{"compound": "AgBiRuO4", "space_group": "P-1", "method": "r²SCAN+rVV10", "magnetization M [μ_B/atom]": 0.0}
{"compound": "Co2GaB", "space_group": "Cmcm", "method": "r²SCAN", "magnetization M [μ_B/atom]": 0.6}